Calculated properties

Calculations on GaNi7Ca2P3 [I-4m2] with r2SCAN yield a volume-normalized absorption cross section of a small nanosphere in water (400–700 nm) of 24 μm²/μm³ and a volume-normalized absorption cross section of a small nanosphere in water (700–1350 nm) of 6.5 μm²/μm³. With r2SCAN, we obtain for HfV3C2As2 [P3m1] a volume-normalized absorption cross section of a small nanosphere in water (400–700 nm) of 15 μm²/μm³ and a volume-normalized absorption cross section of a small nanosphere in water (700–1350 nm) of 4.3 μm²/μm³. Calculations on Rh3LaB [Pm-3m] with r2SCAN yield a volume-normalized absorption cross section of a small nanosphere in water (400–700 nm) of 12 μm²/μm³ and a volume-normalized absorption cross section of a small nanosphere in water (700–1350 nm) of 3.8 μm²/μm³. Calculations on CdMo6Se8 [R-3] with r2SCAN yield a volume-normalized absorption cross section of a small nanosphere in water (400–700 nm) of 8.3 μm²/μm³ and a volume-normalized absorption cross section of a small nanosphere in water (700–1350 nm) of 2.9 μm²/μm³. Calculations on Ba2Pd6SnSi [C2/m] with r2SCAN yield a volume-normalized absorption cross section of a small nanosphere in water (400–700 nm) of 20 μm²/μm³ and a volume-normalized absorption cross section of a small nanosphere in water (700–1350 nm) of 7.2 μm²/μm³. Calculations on NiTiY [P4/nmm] with r2SCAN yield a volume-normalized absorption cross section of a small nanosphere in water (400–700 nm) of 14 μm²/μm³ and a volume-normalized absorption cross section of a small nanosphere in water (700–1350 nm) of 5.4 μm²/μm³. With r2SCAN, we obtain for Pt5Ba [P6/mmm] a volume-normalized absorption cross section of a small nanosphere in water (400–700 nm) of 15 μm²/μm³ and a volume-normalized absorption cross section of a small nanosphere in water (700–1350 nm) of 4.4 μm²/μm³. Calculations on Sn3PdLa [Cmmm] with r2SCAN yield a volume-normalized absorption cross section of a small nanosphere in water (400–700 nm) of 15 μm²/μm³ and a volume-normalized absorption cross section of a small nanosphere in water (700–1350 nm) of 4.5 μm²/μm³. With r2SCAN, we obtain for CuPt2NiSc2 [Ibam] a volume-normalized absorption cross section of a small nanosphere in water (400–700 nm) of 12 μm²/μm³ and a volume-normalized absorption cross section of a small nanosphere in water (700–1350 nm) of 4.4 μm²/μm³. With r2SCAN, we obtain for Ga5AgSc3 [P-62m] a volume-normalized absorption cross section of a small nanosphere in water (400–700 nm) of 11 μm²/μm³ and a volume-normalized absorption cross section of a small nanosphere in water (700–1350 nm) of 3.5 μm²/μm³. Calculations on AgPtPd6 [Fm-3m] with r2SCAN yield a volume-normalized absorption cross section of a small nanosphere in water (400–700 nm) of 17 μm²/μm³ and a volume-normalized absorption cross section of a small nanosphere in water (700–1350 nm) of 2.8 μm²/μm³. Calculations on Al5Zn7Ca [Imm2] with r2SCAN yield a volume-normalized absorption cross section of a small nanosphere in water (400–700 nm) of 6.8 μm²/μm³ and a volume-normalized absorption cross section of a small nanosphere in water (700–1350 nm) of 2.2 μm²/μm³. With r2SCAN+U, we obtain for cubic perovskite lead manganite a volume-normalized absorption cross section of a small nanosphere in water (400–700 nm) of 8.9 μm²/μm³ and a volume-normalized absorption cross section of a small nanosphere in water (700–1350 nm) of 21 μm²/μm³. Calculations on ScBa3Te5 [P6_3/mcm] with r2SCAN+rVV10 yield a volume-normalized absorption cross section of a small nanosphere in water (400–700 nm) of 7.6 μm²/μm³ and a volume-normalized absorption cross section of a small nanosphere in water (700–1350 nm) of 8.5 μm²/μm³. With r2SCAN+rVV10, we obtain for neodymium tritelluride [Cmcm] a volume-normalized absorption cross section of a small nanosphere in water (400–700 nm) of 23 μm²/μm³ and a volume-normalized absorption cross section of a small nanosphere in water (700–1350 nm) of 2.0 μm²/μm³. Calculations on ReB2-type tungsten diboride [P6_3/mmc] with r2SCAN yield a volume-normalized absorption cross section of a small nanosphere in water (400–700 nm) of 12 μm²/μm³ and a volume-normalized absorption cross section of a small nanosphere in water (700–1350 nm) of 4.4 μm²/μm³. Calculations on Zn10ZrY [Pmmm] with r2SCAN yield a volume-normalized absorption cross section of a small nanosphere in water (400–700 nm) of 11 μm²/μm³ and a volume-normalized absorption cross section of a small nanosphere in water (700–1350 nm) of 5.5 μm²/μm³. With r2SCAN, we obtain for Lu5Si3B [P6_3/mcm] a volume-normalized absorption cross section of a small nanosphere in water (400–700 nm) of 17 μm²/μm³ and a volume-normalized absorption cross section of a small nanosphere in water (700–1350 nm) of 6.7 μm²/μm³. Calculations on Zn2IrSr2 [C2/m] with r2SCAN yield a volume-normalized absorption cross section of a small nanosphere in water (400–700 nm) of 21 μm²/μm³ and a volume-normalized absorption cross section of a small nanosphere in water (700–1350 nm) of 7.5 μm²/μm³. Calculations on Y2NiGa7 [P4mm] with r2SCAN yield a volume-normalized absorption cross section of a small nanosphere in water (400–700 nm) of 11 μm²/μm³ and a volume-normalized absorption cross section of a small nanosphere in water (700–1350 nm) of 3.7 μm²/μm³. With r2SCAN+rVV10, we obtain for Tl3AsPo3 [R3m] a volume-normalized absorption cross section of a small nanosphere in water (400–700 nm) of 10 μm²/μm³ and a volume-normalized absorption cross section of a small nanosphere in water (700–1350 nm) of 2.5 μm²/μm³. With r2SCAN, we obtain for Cu3Pd3B [Fd-3m] a volume-normalized absorption cross section of a small nanosphere in water (400–700 nm) of 18 μm²/μm³ and a volume-normalized absorption cross section of a small nanosphere in water (700–1350 nm) of 5.1 μm²/μm³. With r2SCAN, we obtain for SrNi4As2 [R-3m] a volume-normalized absorption cross section of a small nanosphere in water (400–700 nm) of 26 μm²/μm³ and a volume-normalized absorption cross section of a small nanosphere in water (700–1350 nm) of 5.8 μm²/μm³. With r2SCAN, we obtain for HfFe4Cu [F-43m] a volume-normalized absorption cross section of a small nanosphere in water (400–700 nm) of 16 μm²/μm³ and a volume-normalized absorption cross section of a small nanosphere in water (700–1350 nm) of 4.0 μm²/μm³. With r2SCAN, we obtain for ZnIr4Y2Si3 [P-4m2] a volume-normalized absorption cross section of a small nanosphere in water (400–700 nm) of 16 μm²/μm³ and a volume-normalized absorption cross section of a small nanosphere in water (700–1350 nm) of 5.8 μm²/μm³. With r2SCAN, we obtain for Zr6RhTe2 [P-62m] a volume-normalized absorption cross section of a small nanosphere in water (400–700 nm) of 15 μm²/μm³ and a volume-normalized absorption cross section of a small nanosphere in water (700–1350 nm) of 4.2 μm²/μm³. With r2SCAN, we obtain for Al3Pt2MgCa2 [Cm] a volume-normalized absorption cross section of a small nanosphere in water (400–700 nm) of 24 μm²/μm³ and a volume-normalized absorption cross section of a small nanosphere in water (700–1350 nm) of 5.6 μm²/μm³. With r2SCAN, we obtain for AgCuSb [I4/mmm] a volume-normalized absorption cross section of a small nanosphere in water (400–700 nm) of 18 μm²/μm³ and a volume-normalized absorption cross section of a small nanosphere in water (700–1350 nm) of 5.6 μm²/μm³. Calculations on Ga8Ir3Lu3 [Immm] with r2SCAN yield a volume-normalized absorption cross section of a small nanosphere in water (400–700 nm) of 12 μm²/μm³ and a volume-normalized absorption cross section of a small nanosphere in water (700–1350 nm) of 5.8 μm²/μm³. With r2SCAN, we obtain for Zn2PtMg4 [R-3m] a volume-normalized absorption cross section of a small nanosphere in water (400–700 nm) of 14 μm²/μm³ and a volume-normalized absorption cross section of a small nanosphere in water (700–1350 nm) of 3.6 μm²/μm³. With r2SCAN, we obtain for Al4Zn2Hf3 [C2/m] a volume-normalized absorption cross section of a small nanosphere in water (400–700 nm) of 11 μm²/μm³ and a volume-normalized absorption cross section of a small nanosphere in water (700–1350 nm) of 5.6 μm²/μm³. Calculations on Cu3MgY3 [Cmcm] with r2SCAN yield a volume-normalized absorption cross section of a small nanosphere in water (400–700 nm) of 32 μm²/μm³ and a volume-normalized absorption cross section of a small nanosphere in water (700–1350 nm) of 4.3 μm²/μm³.